Computed values

| crystal | symmetry | case | functional | remark | result |
|---|---|---|---|---|---|
| monoclinic SnGe3Se4 | Pm | - | LDA | - | directional harmonic mean hole mass ⟨1/m_h*⟩⁻¹ 0.353 m_0 |
| Li2CaGeO4 | I-42m | -1% biaxial strain in the (001) plane | GGA-PBE | doubtful | directional harmonic mean hole mass ⟨1/m_h*⟩⁻¹ 1.834 m_0 |
| delafossite YCuO2 | R-3m | - | GGA-PBEsol | doubtful | directional harmonic mean hole mass ⟨1/m_h*⟩⁻¹ 1.611 m_0 |
| cubic NiHfSi | F-43m | biaxially strained by -1.5% in the (001) plane | LDA | - | directional harmonic mean hole mass ⟨1/m_h*⟩⁻¹ 0.704 m_0 |
| beta-Si3N4 | - | [1-100] axis strained uniaxially by -2.4% | GFN1-xTB (tight binding) | - | directional harmonic mean hole mass ⟨1/m_h*⟩⁻¹ 1.673 m_0; E_strained − E_unstrained 4.654 meV/atom; uniaxial stress (tension positive) -5.382 GPa |
| beta-BiI | - | - | r2SCAN+D3(BJ) | - | directional harmonic mean hole mass ⟨1/m_h*⟩⁻¹ 0.495 m_0 |
| In2AlAs3 | Pm | -1.2% uniaxial strain along [100] | GGA-PBE | - | directional harmonic mean hole mass ⟨1/m_h*⟩⁻¹ 0.070 m_0 |
| SnSi4C5 | R3m | +3% biaxial strain in the (0001) plane | GGA-PBEsol | - | directional harmonic mean hole mass ⟨1/m_h*⟩⁻¹ 0.627 m_0; E_strained − E_unstrained 30.01 meV/atom; average in-plane stress (tensile positive) 13.37 GPa |